At the level of a mean-field microkinetic model on r²SCAN+rVV10//rev-vdW-DF2 (worse than guessing on published processes), thermal atomic layer deposition of Al$_{3}$Sc from ScBr$_{3}$, followed by Al(CH$_{3}$)$_{3}$ and then H$_{2}$, on the mixed Al/Sc-terminated Al$_{3}$Sc(111) surface (doses: 10 Pa for 2 s then 100 Pa for 10 s then 100 Pa for 10 s, with 5 s purges) (remark: this model missed its lab check; saturation is unsure, as dense layers rebuild the surface; no growth of Al3Sc, with solid C favoured; that may be false, as this functional puts deposition too far uphill; not yet steady) shows a net number of Sc atoms deposited per unit area per cycle at 200 °C of 0.015 atoms/nm².
According to a mean-field microkinetic model on RPBE//rev-vdW-DF2 (worse than guessing on published processes), thermal ALD of ScSi on Sc/Si-terminated ScSi(010) (axes c < a < b) from Sc(Me-amd)3, then SiCl4, then H2 (doses: 10 Pa for 2 s then 100 Pa for 10 s then 100 Pa for 10 s, with 5 s purges, Me-amd: N,N'-dimethylacetamidinate) (remark: this model missed its lab check; the model has no silicide that is richer in Si; the model has no sink for the precursor's carbon, so any that stays limits growth; some by-products' volatility is assumed; saturation is unsure, as dense layers rebuild the surface; no growth of ScSi, with solid ScCl3 favoured; that may be false, as this functional puts deposition too far uphill) has a net number of Sc atoms deposited per unit area per cycle at 100 °C of 0.00 atoms/nm².